{"formula": "cubic perovskite KMnF3", "sg": "Pm-3m", "case": "+1% equibiaxial strain in (001)", "xc": "PET-OMat-S (machine-learned potential)", "strain energy per atom [meV/atom]": 1.155, "average in-plane stress (σxx + σyy)/2 (tensile > 0) [GPa]": 1.167}
{"formula": "Ag5As", "sg": "R32", "case": "+1.6% equibiaxial strain in (0001)", "xc": "r2SCAN", "remark": "doubtful: it includes the strain energy of another functional's geometry", "strain energy per atom [meV/atom]": -3.184}
{"formula": "PtGe3Se3Te", "sg": "P4/mmm", "case": "-2% uniaxial strain along [110]", "xc": "PBEsol", "strain energy per atom [meV/atom]": 1.965, "uniaxial normal stress (compression negative) [GPa]": -1.387}
{"formula": "MnFe3Ni4", "sg": "I4/mmm", "case": "+1% strain applied along the [001] axis", "xc": "MACE-MPA-0 (machine-learned potential)", "strain energy per atom [meV/atom]": 0.837, "uniaxial normal stress (compression negative) [GPa]": 2.354}
{"formula": "Rb2O6IBr", "sg": "R3m", "case": "+1% equibiaxial strain in (10-10)", "xc": "PBEsol", "strain energy per atom [meV/atom]": 0.469, "average in-plane stress (σxx + σyy)/2 (tensile > 0) [GPa]": 0.395}
{"formula": "Cd2Zn2PbGeO8", "sg": "Pmm2", "case": "sheared by +4.5% between the [100] and [010] axes", "xc": "r2SCAN", "strain energy per atom [meV/atom]": 3.102, "shearing stress [GPa]": 1.761}
{"formula": "ZrVW", "sg": "Imma", "case": "-1% equibiaxial strain in (001)", "xc": "PET-MAD-S 1.6 (machine-learned potential)", "strain energy per atom [meV/atom]": 2.522, "average in-plane stress (σxx + σyy)/2 (tensile > 0) [GPa]": -2.338}
{"formula": "GeSi5N8", "sg": "Pm", "case": "+1.2% uniaxial strain along [001]", "xc": "GFN1-xTB (tight binding)", "strain energy per atom [meV/atom]": 1.150, "uniaxial normal stress (compression negative) [GPa]": 2.665}
{"formula": "GeSi3O8", "sg": "C2/m", "case": "biaxially strained by +1% in the (001) plane, cell otherwise fixed", "xc": "PET-OMat-S (machine-learned potential)", "strain energy per atom [meV/atom]": 3.403, "average in-plane stress (σxx + σyy)/2 (tensile > 0) [GPa]": 6.351}
{"formula": "Ti2NiCu", "sg": "P2_1/m", "case": "+1.5% strain applied along the [001] axis", "xc": "EAM (force field)", "strain energy per atom [meV/atom]": 0.702, "uniaxial normal stress (compression negative) [GPa]": 1.045}
{"formula": "cubic SrTiO3", "sg": "Pm-3m", "case": "+1.6% biaxial strain in the (001) plane, other dimensions held", "xc": "PET-OMAD-S (machine-learned potential)", "strain energy per atom [meV/atom]": 7.594, "average in-plane stress (σxx + σyy)/2 (tensile > 0) [GPa]": 6.217}
{"formula": "Li2NiMn3O8", "sg": "R-3m", "case": "+0.5% equibiaxial strain in (0001)", "xc": "HSE06", "remark": "not the ground state; doubtful: it includes the strain energy of another functional's geometry", "strain energy per atom [meV/atom]": 2.771}
{"formula": "Zn6S3SeTe2", "sg": "P3m1", "case": "+0.8% equibiaxial strain in (0001)", "xc": "Stillinger-Weber (force field)", "strain energy per atom [meV/atom]": 1.814, "average in-plane stress (σxx + σyy)/2 (tensile > 0) [GPa]": 1.532}
{"formula": "MgZnO2", "sg": "R-3m", "case": "+2% equibiaxial strain in (0001)", "xc": "revPBE+D3(BJ)", "strain energy per atom [meV/atom]": 7.500, "average in-plane stress (σxx + σyy)/2 (tensile > 0) [GPa]": 6.559}
{"formula": "Hf2Ti2S4TeSe3", "case": "two-dimensional (2D) nanosheet, uniaxial strain of +1.5% parallel to the shortest primitive vector", "xc": "r2SCAN", "strain energy per atom [meV/atom]": 1.668, "σ2D (uniaxial, tensile positive) [N/m]": 1.006}
{"formula": "BaSr2Sn3O9", "sg": "P4/mmm", "case": "-0.8% equibiaxial strain in (001)", "xc": "PET-OMAD-S+D3(BJ) (machine-learned potential)", "strain energy per atom [meV/atom]": 1.914, "average in-plane stress (σxx + σyy)/2 (tensile > 0) [GPa]": -2.930}
{"formula": "RuCo", "sg": "P3m1", "case": "biaxially strained by +2% in the (0001) plane, cell otherwise fixed", "xc": "MACE-MPA-0 (machine-learned potential)", "strain energy per atom [meV/atom]": 17.97, "average in-plane stress (σxx + σyy)/2 (tensile > 0) [GPa]": 11.03}
{"formula": "In2PAs", "sg": "I-42d", "case": "+1% uniaxial strain along [001]", "xc": "GFN1-xTB (tight binding)", "strain energy per atom [meV/atom]": 0.314, "uniaxial normal stress (compression negative) [GPa]": 0.369}
{"formula": "Hf6NiSb2", "sg": "P-62m", "case": "-1% equibiaxial strain in (0001)", "xc": "PBEsol", "remark": "doubtful", "strain energy per atom [meV/atom]": 2.961}
{"formula": "24R-SiC", "case": "biaxially strained by +1.5% in the (0001) plane, cell otherwise fixed", "xc": "Tersoff (force field)", "strain energy per atom [meV/atom]": 8.469, "average in-plane stress (σxx + σyy)/2 (tensile > 0) [GPa]": 8.680}
{"formula": "NiAl", "sg": "C2/m", "case": "+2% equibiaxial strain in (010)", "xc": "EAM (force field)", "strain energy per atom [meV/atom]": 9.296, "average in-plane stress (σxx + σyy)/2 (tensile > 0) [GPa]": 5.995}
{"formula": "FePdAs2Se2", "sg": "P2_1", "case": "sheared by +4.5% between the [100] and [010] axes", "xc": "PBEsol", "strain energy per atom [meV/atom]": 7.303, "shearing stress [GPa]": 3.105}
{"formula": "Ti2CO2", "sg": "I-4m2", "case": "+3% strain applied along the [100] axis", "xc": "PET-MAD-S 1.6 (machine-learned potential)", "strain energy per atom [meV/atom]": 5.795, "uniaxial normal stress (compression negative) [GPa]": 4.700}
{"formula": "Cs2RbTaO8", "sg": "I-42m", "case": "+3% biaxial strain in the (001) plane, other dimensions held", "xc": "SevenNet-0 (machine-learned potential)", "strain energy per atom [meV/atom]": 6.622, "average in-plane stress (σxx + σyy)/2 (tensile > 0) [GPa]": 1.703}
{"formula": "Li4C2PN3", "sg": "Amm2", "case": "+2.4% strain applied along the [001] axis", "xc": "PBEsol", "strain energy per atom [meV/atom]": 1.320, "uniaxial normal stress (compression negative) [GPa]": 1.316}
{"formula": "WSSe", "case": "two-dimensional (2D) nanosheet, in-plane εxx = εyy = -1.6%", "xc": "Stillinger-Weber (force field)", "strain energy per atom [meV/atom]": 7.427, "average in-plane stress σ2D (+ tensile, − compressive) [N/m]": -2.589}
{"formula": "CaCu2O2", "sg": "I41/amd", "case": "+0.8% uniaxial strain along [110]", "xc": "r2SCAN", "strain energy per atom [meV/atom]": 0.115, "uniaxial normal stress (compression negative) [GPa]": 0.532}
{"formula": "HfNbO4", "sg": "P-4m2", "case": "-4.5% strain applied along the [100] axis", "xc": "MACE-MPA-0 (machine-learned potential)", "strain energy per atom [meV/atom]": 13.34, "uniaxial normal stress (compression negative) [GPa]": -8.320}
{"formula": "SrPbTi2O6", "sg": "Pmm2", "case": "biaxially strained by +2.4% in the (100) plane, cell otherwise fixed", "xc": "MACE-MPA-0 (machine-learned potential)", "strain energy per atom [meV/atom]": 8.432, "average in-plane stress (σxx + σyy)/2 (tensile > 0) [GPa]": 3.947}
{"formula": "Hg5Se4Te", "sg": "I-4m2", "case": "uniaxial [001] strain of -3%, laterally clamped", "xc": "Stillinger-Weber (force field)", "strain energy per atom [meV/atom]": 5.599, "uniaxial normal stress (compression negative) [GPa]": -2.086}
{"formula": "Ga4NPAs2", "sg": "I-4", "case": "biaxially strained by +2% in the (001) plane, cell otherwise fixed", "xc": "PBEsol", "strain energy per atom [meV/atom]": 9.196, "average in-plane stress (σxx + σyy)/2 (tensile > 0) [GPa]": 3.815}
{"formula": "SbI3", "case": "two-dimensional (2D) nanosheet, in-plane εxx = εyy = -1.6%", "xc": "PBEsol", "strain energy per atom [meV/atom]": 2.011, "average in-plane stress σ2D (+ tensile, − compressive) [N/m]": -0.309}